Simulation summary

Hf2IrAl3 in P63/mmc by Meep, on r2SCAN -> dense-line contrast of the mask 95.6 %, mask's best-focus shift between two pitches 5.4 nm
TaCo4Ga3 in R-3m by Meep, on r2SCAN -> dense-line contrast of the mask 94.0 %, mask's best-focus shift between two pitches 6.2 nm
RuBe3 in I4/mmm by Meep, on r2SCAN -> dense-line contrast of the mask 95.5 %, mask's best-focus shift between two pitches 5.3 nm
Bi4Nb20O13 in P4/mmm by Meep, on r2SCAN -> dense-line contrast of the mask 93.5 %, mask's best-focus shift between two pitches 8.5 nm
WFeB in Pnma by Meep, on r2SCAN -> dense-line contrast of the mask 94.5 %, mask's best-focus shift between two pitches 5.9 nm
ReOs2Al3Ge2 in P4/mmm by Meep, on r2SCAN -> dense-line contrast of the mask 94.8 %, mask's best-focus shift between two pitches 4.4 nm
MgRhBi in Ima2 by Meep, on r2SCAN+rVV10 -> dense-line contrast of the mask 93.7 %, mask's best-focus shift between two pitches 9.5 nm
Ir2GaAl in Fm-3m by Meep, on r2SCAN+rVV10 -> dense-line contrast of the mask 99.9 %, mask's best-focus shift between two pitches 11.9 nm
Hf5IrBi2 in I4/mcm by Meep, on r2SCAN -> dense-line contrast of the mask 93.9 %, mask's best-focus shift between two pitches 6.7 nm
Ba4Zn3Ga5 in P-6m2 by Meep, on r2SCAN -> dense-line contrast of the mask 93.7 %, mask's best-focus shift between two pitches 14.9 nm
La2Sc2O5 in Imma by Meep, on r2SCAN -> dense-line contrast of the mask 100 %, mask's best-focus shift between two pitches 11.8 nm
Mn2Ni8Ga3Al2Si in R-3m by Meep, on r2SCAN -> dense-line contrast of the mask 96.2 %, mask's best-focus shift between two pitches 5.8 nm
Nb5AlSb2 in I4/mcm by Meep, on r2SCAN+rVV10 -> dense-line contrast of the mask 96.8 %, mask's best-focus shift between two pitches 5.0 nm
ReRuB2 in P-6m2 by Meep, on r2SCAN -> dense-line contrast of the mask 97.9 %, mask's best-focus shift between two pitches 5.5 nm
TaFeB3 in Cmcm by Meep, on r2SCAN -> dense-line contrast of the mask 97.0 %, mask's best-focus shift between two pitches 5.7 nm
Ta2Mn3Ge in P63/mmc by Meep, on r2SCAN -> dense-line contrast of the mask 93.1 %, mask's best-focus shift between two pitches 8.3 nm
Ta3WN4 in P-6m2 by Meep, on r2SCAN -> dense-line contrast of the mask 98.9 %, mask's best-focus shift between two pitches 7.2 nm
Ta3Ge in I-4 by Meep, on r2SCAN -> dense-line contrast of the mask 96.1 %, mask's best-focus shift between two pitches 5.6 nm
ThPt15In2Sn2 in P2/m by Meep, on r2SCAN -> dense-line contrast of the mask 95.8 %, mask's best-focus shift between two pitches 5.3 nm
Hg2Be3Se3 in Pmm2 by Meep, on r2SCAN+rVV10 -> dense-line contrast of the mask 99.5 %, mask's best-focus shift between two pitches 11.7 nm
W3Ge in Pm-3n by Meep, on r2SCAN -> dense-line contrast of the mask 93.5 %, mask's best-focus shift between two pitches 6.9 nm
Fe2Ir in Cmcm by Meep, on r2SCAN -> dense-line contrast of the mask 93.8 %, mask's best-focus shift between two pitches 11.8 nm
LaSbO in P21/m by Meep, on r2SCAN -> dense-line contrast of the mask 96.9 %, mask's best-focus shift between two pitches 7.3 nm
MnNiSn in F-43m by Meep, on r2SCAN -> dense-line contrast of the mask 93.7 %, mask's best-focus shift between two pitches 11.3 nm
BaLaO2 in R-3m by Meep, on r2SCAN -> dense-line contrast of the mask 99.8 %, mask's best-focus shift between two pitches 15.2 nm
Rh7Ag2In8 in I4/mmm by Meep, on r2SCAN -> dense-line contrast of the mask 98.1 %, mask's best-focus shift between two pitches 6.0 nm
HfRu2Ir2Ga2Al in R3m by Meep, on r2SCAN+rVV10 -> dense-line contrast of the mask 95.9 %, mask's best-focus shift between two pitches 5.4 nm
GaMoO2 in P2/c by Meep, on r2SCAN -> dense-line contrast of the mask 100 %, mask's best-focus shift between two pitches 13.8 nm
TiAl3B8 in P6/mmm by Meep, on r2SCAN -> dense-line contrast of the mask 98.2 %, mask's best-focus shift between two pitches 6.5 nm
TiTaB2 in P21/m by Meep, on r2SCAN -> dense-line contrast of the mask 96.7 %, mask's best-focus shift between two pitches 5.5 nm
La2B5 in P21/c by Meep, on r2SCAN -> dense-line contrast of the mask 95.9 %, mask's best-focus shift between two pitches 6.4 nm
LaSiO in P-3m1 by Meep, on r2SCAN -> dense-line contrast of the mask 94.5 %, mask's best-focus shift between two pitches 7.4 nm